First-principles data

DFT-r2SCAN gives Ta2SnZn2O8 (space group C2/c, No. 15) a formation energy of -2.3 eV/atom. r2SCAN+U gives Na2TlCeBr6 (space group R3) a formation energy of -1.8 eV/atom. DFT-r2SCAN gives Ga3Ta2Zr4C3 (space group C2/c, No. 15) a formation energy of -0.8 eV/atom. DFT-r2SCAN gives Cs3Rh2O4 (space group Cmcm) a formation energy of -1.2 eV/atom. r2SCAN+rVV10 gives InSrP (space group P4/nmm, No. 129) a formation energy of -0.9 eV/atom. DFT-r2SCAN gives Au2AgY2 (space group P4/mbm, No. 127) a formation energy of -0.7 eV/atom. r2SCAN+rVV10 gives Sr2RaSb2 (space group P-3m1, No. 164) a formation energy of -1.2 eV/atom. r2SCAN+rVV10 gives ZrTeS (space group Pm, No. 6) a formation energy of -1.3 eV/atom. r2SCAN+rVV10 predicts that AcSr2KTe4 (space group P2/m, No. 10) has a formation energy of -1.9 eV/atom. r2SCAN+rVV10 predicts that AsN4S4F5 (space group P2_1/m, No. 11) has a formation energy of -0.7 eV/atom. DFT-r2SCAN gives MoCa3N3 (space group Cmcm, No. 63) a formation energy of -1.1 eV/atom. r2SCAN+rVV10 predicts that MgGeS3 (space group C2/m, No. 12) has a formation energy of -0.9 eV/atom. DFT-r2SCAN gives NiMnLaC2 (space group I-4m2, No. 119) a formation energy of -0.1 eV/atom. r2SCAN+rVV10 predicts that RbSbS2 (space group P-1, No. 2) has a formation energy of -0.9 eV/atom. DFT-r2SCAN predicts that InHf5 (space group P-62m, No. 189) has a formation energy of -0.1 eV/atom. r2SCAN+U gives YCe2K3O6 (space group C2/m, No. 12) a formation energy of -3.0 eV/atom.